formula; space group; system; functional; remark; conduction band minimum below the vacuum level [eV]
cubic CaCu3O4(111); Pm-3n; half a plane of Ca termination above Cu3O4, from the bulk band edges; r²SCAN; -; 4.17
monoclinic AgFe(SO4)2(110); C2/m; O termination above S and O, from the bulk band edges; HSE; -; 7.36
orthorhombic Be2PN3(110); Cmc21; BePN2 termination above BeN, from the bulk band edges; HSE; -; 1.25
orthorhombic BaDyCuTe3(130); Cmcm; Cu termination above Ba, from the bulk band edges; r²SCAN+rVV10; 4f levels left out; 3.31